Simulation summary

Task: estimate the VASP (PBE) and PyCCE result for the ClV⁺ center in 3C-SiC with 0.8% ¹³C and 0.5% ²⁹Si under (0, 0, +1)% strain.
Answer: contact hyperfine parameter a for ¹³C on site C1 36.1 MHz, nuclear memories per centre 0.136 and FID time T2* 6.48 µs